Computed values

At the DFT-r2SCAN level, O at the N position next to O at the N position in wurtzite GaN in P6₃mc shows a binding energy for O_N• + O_N• ⇌ (O_N–O_N)•• (energy cost of separating the pair) of -0.46 eV.
At the DFT-r2SCAN level, F on O's site next to a vacancy of Al in alpha-Al2O3 in R-3c (remark: the host may rearrange around F_O–v_Al(+1); v_Al can rearrange into a lower defect) shows a binding energy for F_O• + V_Al× ⇌ (F_O–V_Al)• (energy cost of separating the pair) of 1.07 eV.
According to DFT-r2SCAN, In on Ga's site next to Li on Ga's site in beta-Ga2O3 in C2/m (remark: the host may rearrange around In_Ga–Li_Ga(+1)) has a binding energy for In_Ga× + Li_Ga• ⇌ (In_Ga–Li_Ga)• (energy cost of separating the pair) of -0.04 eV.
At the DFT-r2SCAN level, O at the N position next to Mg at the Al position in wurtzite AlN in P6₃mc shows a binding energy for Mg_Al× + O_N• ⇌ (Mg_Al–O_N)• (energy cost of separating the pair) of 0.64 eV and a binding energy for Mg_Al′ + O_N• ⇌ (Mg_Al–O_N)× (energy cost of separating the pair) of 1.14 eV.
According to DFT-r2SCAN, a substitutional In dopant next to a substitutional Al dopant in Si-I has a binding energy for Al_Si′ + In_Si′ ⇌ (Al_Si–In_Si)′′ (energy cost of separating the pair) of -0.70 eV.
At the DFT-HSE06 level, O on N's site next to a vacancy of B in BN in F-43m shows a binding energy for O_N• + V_B× ⇌ (O_N–V_B)• (energy cost of separating the pair) of 1.29 eV, a binding energy for O_N• + V_B′ ⇌ (O_N–V_B)× (energy cost of separating the pair) of 2.90 eV and a binding energy for O_N• + V_B′′ ⇌ (O_N–V_B)′ (energy cost of separating the pair) of 3.54 eV.
At the DFT-HSE06 level, a vacancy of O next to interstitial H in alpha-quartz GeO2 in P3121 (remark: the host may rearrange around H_i(-1)) shows a binding energy for Fermi energy at the conduction band edge (energy cost of separating the pair) of 0.48 eV.
According to DFT-HSE06, Si on the C site next to Mg at the Si position in 4H-SiC (remark: Mg_Si–Si_C(+4) may not be converged) has a binding energy for Fermi energy at the valence band edge (energy cost of separating the pair) of 4.88 eV.
According to DFT-HSE06, F in an interstitial position next to Si at the Zr position in monoclinic ZrO₂ in P2₁/c (remark: the host may rearrange around Si_Zr–F_i(0); Si_Zr–F_i can rearrange into a lower defect; the host may rearrange around F_i(0); F_i can rearrange into a lower defect) has a binding energy for neutral defects (energy cost of separating the pair) of 0.78 eV.
At the DFT-r2SCAN level, H in an interstitial position next to a Sb monovacancy in zinc-blende GaSb (remark: v_Sb–H_i can rearrange into a lower defect; v_Sb can rearrange into a lower defect) shows a binding energy for V_Sb• + Hᵢ• ⇌ (V_Sb–Hᵢ)•• (energy cost of separating the pair) of 1.37 eV.
At the DFT-HSE06 level, Te at the As position next to Be at the Ga position in zinc-blende GaAs shows a binding energy for Be_Ga′ + Te_As• ⇌ (Be_Ga–Te_As)× (energy cost of separating the pair) of 0.48 eV.
According to DFT-HSE06, F in an interstitial position next to F at the O position in c-In₂O₃ (remark: F_i(+1) can rearrange into a lower defect; F_i can rearrange into a lower defect) has a binding energy for Fermi level at the host's own trapped hole's level (energy cost of separating the pair) of 0.07 eV.